Calculated properties

| compound | space group | system | theory | mean nearest-neighbour distance [Å] | film thickness (nucleus to nucleus) [Å] | shortest interatomic contact [Å] |
|---|---|---|---|---|---|---|
| IrPtSi$_2$ | Pmc2$_1$, no. 26 | (010) surface, 18.1 Å thick | DFT-PBEsol | 2.393 | 16.85 | 2.342 |